DFT results

* h-BN, complex formed by the hydrogen interstitial and the hydrogen interstitial, at the measured lattice, charge +1, spin 1/2, about Cs symmetry, nucleus: B with 3 N at 1.43 to 1.46 Å, 2.95 Å from the atom with the most spin, mean of 2 alike: HSE06 (remark: this charge is never the stable one; in a test radical the isotropic part was over 25% off the all-electron value) smallest-magnitude principal value of the ¹¹B hyperfine tensor -2.76 MHz, principal ¹¹B hyperfine coupling constant with the second-largest absolute value -3.82 MHz, principal ¹¹B hyperfine coupling constant with the largest absolute value -5.98 MHz, core spin-polarisation contribution to the ¹¹B Fermi contact term -0.51 MHz